| Formula | Space group | System | Functional | Remark | Result | experimental value |
|---|---|---|---|---|---|---|
| Hf4S4SeTe3 | P3m1 | substitutional phosphorus impurity at the sulfur site (PS) (site 2 of 4), 1 in 12 | mBEEF | doubtful: it includes the strain energy of another functional's geometry | substitution energy 2.59 eV | - |
| PtTe | R-3m | substitutional tin impurity at the platinum site (SnPt), 1 in 14 | HSE06+D3(BJ) | - | substitution energy 0.82 eV | - |
| Mg2ScSbO6 | R3 | neutral scandium interstitial (Sc_i), 40-atom cell | DFT (r2SCAN) | - | largest shift of a host atom 0.496 Å | - |
| Ba3Pd4Zn4 | I-42m | substitutional gold impurity at the zinc site (AuZn), 1 in 12 | hybrid DFT (HSE06) | - | density of states within about 0.4 eV of the Fermi level 0.476 states/eV per atom | - |
| Ba2HfSe4 | P21/m | substitutional zirconium impurity at the hafnium site (ZrHf), 1 in 4 | DFT (PBEsol) | - | substitution energy -0.02 eV | - |
| perovskite CaTiO3 | Pnma | - | MACE-MPA-0+D3(BJ) (machine-learned potential) | - | formation energy -3.39 eV/atom | formation enthalpy -1658.5 kJ/mol (perovskite, 298 K) |
| Mg2In3MnS8 | R-3m | - | DFT (r2SCAN) | - | lattice constant a 7.586 Å; lattice constant c 18.33 Å | - |
| MnS2O6F2 | P-3 | sheet, 2 layers | rVV10 | - | cleavage energy 0.21 J/m2 | - |